DFT results

V3PtN (100) (C2/m), 13.2 Å thick layer by vdW-DF-C09 -> work function 4.6 eV
orthorhombic MnCoGe (010), 3.7 Å thick layer by r2SCAN meta-GGA -> work function 4.2 eV
AuIn3 (001) (Pmmn), 18.1 Å thick layer by DFT (PBEsol) (remark: doubtful) -> work function 4.0 eV
Sc2PBi (11-20) (R-3m), 5.7 Å thick layer by DFT (PBEsol) -> work function 4.2 eV